First-principles data

When Mg2SiO4 (Fd-3m) is calculated with a calculation of effective masses (r²SCAN on HSE06's structure, without spin-orbit coupling), the hole effective mass in the lightest direction is 4.26 mₑ, the maximum eigenvalue of the hole effective-mass tensor is 4.26 mₑ, the splitting between the top two valence bands at the VBM is 0.06 eV, the minimum CB to CB+1 separation ΔE_min around the CBM is 1.89 eV and the minimum energy spacing between the highest and second-highest valence bands near the band edge is 0.00 eV.